InAs:Te (F-43m, N_Te = 2.8×10²⁰ cm⁻³, 1.56% of As sites) (neutral dopants in a periodic supercell, lattice constants fixed at the undoped r2SCAN+rVV10 values, without SOC) was studied in TASK on r²SCAN geometries (remark: not checked against measurements), where its Fermi level position above the conduction band edge of the undoped host in the rigid-band approximation (RBA) at the same electron count equals 1.131 eV and its electronic density of states at E<sub>F</sub> from the undoped band structure, rigidly filled with the same number of conduction electrons equals 1.2e+21 per eV per cm³.

In2O3 (Ia-3) with Ge on 3.12% of the In sites (9.5×10²⁰ cm⁻³) (periodic array of neutral dopants, site beside 6 O, at the undoped r2SCAN lattice, site symmetry -3, no spin-orbit coupling) was studied in LAK on r²SCAN geometries (remark: not checked against measurements; another form is close in energy, and other methods may prefer it), where its Fermi level relative to the conduction band minimum equals 1.169 eV.

Within LAK on r²SCAN geometries, In2O3 (Ia-3) with Zr on 6.25% of the In sites (1.9×10²¹ cm⁻³) (periodic array of neutral dopants, site beside 6 O, at the undoped r2SCAN lattice, site symmetry 2, no spin-orbit coupling) (remark: not checked against measurements; another form is close in energy, and other methods may prefer it) is found to have a Fermi level relative to the conduction band minimum of 1.532 eV.

bulk SnO<sub>2</sub> (P42/mnm) in which As substitutes for 6.25 mol% of the Sn (dopant density 1.7×10²¹ cm⁻³) (without spin-orbit coupling, periodic arrangement of neutral dopant atoms, undoped bulk r2SCAN cell dimensions) was studied in LAK on r²SCAN geometries (remark: not checked against measurements), where its Fermi level position above the conduction band edge of the undoped host in the rigid-band approximation (RBA) at the same electron count equals 1.537 eV and its electronic density of states at E<sub>F</sub> from the undoped band structure, rigidly filled with the same number of conduction electrons equals 2.3e+21 per eV per cm³.

Within TASK on r²SCAN geometries, Fd-3m Si_(1−x)Te_x with x = 1.85% (9.2×10²⁰ substitutional Te atoms per cm³) (without spin-orbit coupling, periodic arrangement of neutral dopant atoms, undoped bulk r2SCAN cell dimensions) (remark: not checked against measurements) is found to have an E<sub>F</sub> − E<sub>CBM</sub> of the pure host at equal electron concentration with a homogeneous compensating background charge of 0.396 eV.

Within LAK on r²SCAN geometries, InGaZnO4 (R3m) with Si on 6.25% of the Zn sites (7.7×10²⁰ cm⁻³) (crystal with Ga and Zn in separate layers, periodic array of neutral dopants, at the undoped r2SCAN lattice, site symmetry m, no spin-orbit coupling) (remark: not checked against measurements) is found to have an E<sub>F</sub> − E<sub>CBM</sub> of the pure host at equal electron concentration with a homogeneous compensating background charge of 1.390 eV.

Sn-substituted GaAs (F-43m, Ga-site dopant fraction 6.25%, dopant concentration 1.4×10²¹ cm⁻³) (without spin-orbit coupling, periodic arrangement of neutral dopant atoms, undoped bulk r2SCAN cell dimensions) was studied in LAK on r²SCAN geometries (remark: not checked against measurements; the sampled k-points may miss some valleys), where its E<sub>F</sub> − E<sub>CBM</sub> of the pure host at equal electron concentration with a homogeneous compensating background charge equals 0.697 eV.

SnO<sub>2</sub> (tetragonal, P42/mnm) with 1.56% Cl occupancy of the O site (8.6×10²⁰ cm⁻³) (periodic dopants (q = 0, site sym. mm2), undoped r2SCAN cell, w/o SOC) was studied in r²SCAN (remark: not checked against measurements; another form is close in energy, and other methods may prefer it), where its Fermi level position above the conduction band edge of the undoped host in the rigid-band approximation (RBA) at the same electron count equals 1.115 eV and its electronic density of states at E<sub>F</sub> from the undoped band structure, rigidly filled with the same number of conduction electrons equals 1.5e+21 per eV per cm³.

ZnO (P63mc) with Ga on 2.08% of the Zn sites (8.8×10²⁰ cm⁻³) (periodic array of neutral dopants, at the undoped r2SCAN lattice, no spin-orbit coupling) was studied in r²SCAN (remark: not checked against measurements), where its Fermi level position above the conduction band edge of the undoped host in the rigid-band approximation (RBA) at the same electron count equals 1.060 eV and its electronic density of states at E<sub>F</sub> from the undoped band structure, rigidly filled with the same number of conduction electrons equals 1.7e+21 per eV per cm³.

Within LAK on r²SCAN geometries, the 3C polytype of SiC (F-43m) in which phosphorus substitutes for 1.56% of the silicon atoms (7.6×10²⁰ dopants per cm³) (without spin-orbit coupling, periodic arrangement of neutral dopant atoms, undoped bulk r2SCAN cell dimensions) (remark: not checked against measurements) is found to have a Fermi level relative to the conduction band minimum of 0.404 eV.

Within r²SCAN, ZnO:B (P63mc, [B] = 1.2×10²¹ cm⁻³, 2.78% of Zn sites) (without spin-orbit coupling, periodic arrangement of neutral dopant atoms, undoped bulk r2SCAN cell dimensions) (remark: not checked against measurements) is found to have a Fermi level position above the conduction band edge of the undoped host in the rigid-band approximation (RBA) at the same electron count of 1.216 eV and an electronic density of states at E<sub>F</sub> from the undoped band structure, rigidly filled with the same number of conduction electrons of 2e+21 per eV per cm³.

Within LAK on r²SCAN geometries, InP:S (F-43m, N_S = 6.1×10²⁰ cm⁻³, 3.12% of P sites) (neutral dopants in a periodic supercell, lattice constants fixed at the undoped r2SCAN+rVV10 values, without SOC) (remark: not checked against measurements) is found to have a Fermi level position above the conduction band edge of the undoped host in the rigid-band approximation (RBA) at the same electron count of 0.819 eV and an electronic density of states at E<sub>F</sub> from the undoped band structure, rigidly filled with the same number of conduction electrons of 5.2e+21 per eV per cm³.